Computed values

H* on Al-terminated Al3Ti(110) pre-covered with 17.1 Al nm⁻², surface cell area 1.4 nm²; rev-vdW-DF2 (remark: this method missed its lab check on clean surfaces); formation energy (against H2(g)): 0.05 eV; change in adsorption energy from the clean surface (positive if weaker): 0.20 eV